Calculated properties

Calculations on a Zn atom (bonded to 4 O at 1.96 to 2.07 Å) in amorphous InGaZnO4 quenched at 270 K/ps (quenched structure 5, no defects) with r²SCAN with semicore states (remark: such values missed their lab check; a learned potential made the glass; the sign means little, as η is near 1) yield a ⁶⁷Zn quadrupole coupling constant (C_Q) of 15.5 MHz.

With HSE06 on r²SCAN geometries, we obtain for a Zn atom (bonded to 4 O; 3.74 Å from the defect) at interstitial H (charge +1; as a hydroxyl; nearest metals Zn at 2.3 Å, Zn at 2.4 Å, Zn at 2.5 Å, Zn at 2.6 Å and Zn at 2.7 Å) in a-In-Zn-O (cation ratio In:Zn = 1:3) (remark: such values missed their lab check; a learned potential made the glass) a ⁶⁷Zn quadrupole coupling constant (C_Q) of 16.0 MHz.

With DFT (r2SCAN), we obtain for a Zn atom (bonded to 4 O; 3.71 Å from the defect) at an O vacancy holding one H (charge -1; as H on metal; the missing O was bonded to 2 In and 2 Zn; nearest metals In at 1.3 Å, In at 1.7 Å, In at 2.8 Å, Zn at 3.8 Å and Ga at 3.8 Å) in In-Ga-Zn oxide (amorphous, 3:1:2 metal atomic ratio) (remark: such values missed their lab check; a learned potential made the glass; metals trap two of the electrons, and in HSE06 such forms are almost never as stable as charge +1) a ⁶⁷Zn quadrupole coupling constant (C_Q) of -29.4 MHz and a ηQ of 0.79.

Calculations on a Zn atom (bonded to 3 O at 1.86 to 1.92 Å) in amorphous In-Ga-Zn oxide (In:Ga:Zn = 2:1:1) (defect-free, quenched sample 7) with DFT (r2SCAN) (remark: such values missed their lab check; a learned potential made the glass) yield a ⁶⁷Zn quadrupole coupling constant (C_Q) of 51.5 MHz and a ηQ of 0.43.